First-principles data

bare a-Al2O3, ligand transfer O* + COCl2 → O-COCl* + Cl*, which hands Cl to a top Al atom (originally bonded to 3 O), 1.11 nm² surface cell / r2SCAN+rVV10 (remark: not checked against measurements; a higher saddle may lie on the way; one patch of a glass that a learned potential made; the ligand ends on another atom; the saddle covers only a later part of the step; the saddle covers only part of the step) / reverse barrier 1.19 eV
AlN (10-10) surface, otherwise clean, reaction NH2* + H* → NH* + H2(g) (elimination from an adsorbed fragment; the group's H leaves with the other site's H) at two bonded surface atoms (Al-NH2 and N-H), 1.23 nm² surface cell / rev-vdW-DF2//r2SCAN+rVV10 (remark: not checked against measurements; a structure isn't fully relaxed; other bonds change too; the path's product lies well above the lowest; the surface rearranged as it relaxed) / reverse barrier from the adsorbed products 0.82 eV